interfacial Al at coincident Rh(111)/Ti(0001) (one solute atom per 1.00 nm², with Ti strained 1.6% and 1.6% to fit a 16:13 surface-cell match at 13.9° rotation) was studied in RPBE (remark: the same calculation in r2SCAN missed its lab check; an idealized interface, with no sites tried inside the Ti; the conductor would break within itself first), where its change in Griffith work of interfacial separation per solute atom (Rice-Wang, negative if embrittling), solute on the rhodium fracture surface equals -0.21 eV. A gain peak (mostly the O-H stretch of weakly hydrogen-bonded OH bonded to Si; the higher in wavenumber of 2 such) in the infrared difference spectrum (after less before, reacting groups only, field normal to the surface, 20 cm-1 line width) of the step O-MoCl4* + SiH4 → O-MoHCl3* + SiH3Cl (earlier: MoCl5 binds at O-H and loses Cl as HCl) on α-cristobalite SiO2(101) surface with 4.9 single silanol groups per nm² (cell covering 1.6 square nanometres) was studied in r²SCAN+rVV10 (remark: such values missed their lab check in r2SCAN+rVV10; noisy force constants; the product may have lower forms), where its harmonic normal-mode frequency equals 3753 cm^-1. Within r2SCAN, Ag substituting for Ti at the (113) twin boundary in C54 TiSi2 (1.4 solute atoms per nm², with a the shortest axis and c the longest) is found to have a min. Ag-Si interatomic distance, d_min of 2.54 Å, a min. Ag-Ti interatomic distance, d_min of 3.11 Å, a Bader partial charge on the Ag solute of -0.40 e and a change in grain boundary normal expansion with respect to the clean boundary of 0.05 Å. A Ta interstitial in ZB GaAs (300 K, defect conc. 1E20/cm3, q = +2, 3 unpaired e⁻, relaxation-time approx., excl. free-carrier scattering) was studied in r²SCAN + T-matrix and Boltzmann transport (remark: this method missed its lab check on dopants that give free carriers; the defect's scattering is probably a little low; leaves out scattering by the defect's spin or reorientation), where its phonon frequency f_50 at 50% of the accumulated κ_ph equals 1.4 THz and its phonon MFP Λ at κ_cum/κ_L = 50% equals 150 nm.